DFT results

Q: What does r2SCAN meta-GGA give for zinc blende BeS (No. 216) (+1% (110) biaxial strain)?
A: The elastic strain energy is 1.908 meV per atom and the ⟨σ$_{∥}$⟩ (tension positive) is 2.195 GPa.

Task: estimate the DFT (PBEsol) result for ScInAlN$_{3}$ (No. 156) (+2% (0001) biaxial strain).
Answer: elastic strain energy 12.47 meV per atom and ⟨σ$_{∥}$⟩ (tension positive) 9.124 GPa

Q: What does TPSS give for TiNH (No. 216) (shear strain of +3% between the [001] and [110] directions)?
A: The elastic strain energy is 0.184 meV per atom and the shearing stress (τ) is 0.599 GPa.

Q: What does MACE-MPA-0 (machine-learned potential) give for KCaBiI6 (P312) (-0.8% biaxial strain in the (0001) plane)?
A: The elastic strain energy is 0.401 meV per atom and the ⟨σ$_{∥}$⟩ (tension positive) is -0.162 GPa.